Simulation summary

crystal  symmetry  system  method  remark  result
HfSnS4  P-3m1  neutral Hf vacancy, 24-atom cell  PBE0  doubtful: the moment doesn't fit the electron count, so bands are partly filled on this k-mesh  calculated widest gap near the Fermi level 0.977 eV; calculated gap between filled and empty levels 0.000 eV; net spin moment of the cell 1 μB; largest spin moment on one atom 0.127 μB
YSc4N5  C2/m, monoclinic  (100) surface, t_film = 9.4 Å  PBE  -  electron affinity 3.11 eV
ZrSiN2O  Cc, monoclinic  -  MACE-MPA-0 (machine-learned potential)  -  volume 15.6 Å³ per atom
Si5C4Ge  I-4m2  P substituting for C (site 1 of 2), 25% P  rev-vdW-DF2  -  density of states within about 0.4 eV of the Fermi level 0.109 states/eV per atom
AlGa2P3  I-4m2, tetragonal  (100) surface, t_film = 5.8 Å  HSE06@PBE  -  ionization potential 5.96 eV
WSSe  Cm  sheet, 3 layers  revPBE  doubtful  ionization potential 4.90 eV
NiCs2O2  I4/mmm, tetragonal  (110) surface, t_film = 12.3 Å  PBEsol  -  largest spin moment on one atom 1.189 μB
rock-salt zirconium nitride  -  (110) surface, t_film = 11.4 Å  optB88-vdW  doubtful: it includes the strain energy of another functional's geometry  surface energy 2.93 J/m²
antimony trisulfide  R-3m, rhombohedral  -  PBE+D3(BJ)  -  lattice constant a 3.880 Å; lattice constant c 27.16 Å
GaIn  Pm-3m, cubic  (110) surface, t_film = 12.5 Å  PBE  doubtful  density of states within about 0.2 eV of the Fermi level 0.510 states/eV per atom
Ag3Rh  Pm-3m  -  PET-OMat-S (machine-learned potential)  -  energy of formation 0.21 eV per atom
Ag4Na4SeSTe2  I4mm, tetragonal  -  PBEsol  -  bulk modulus 38 GPa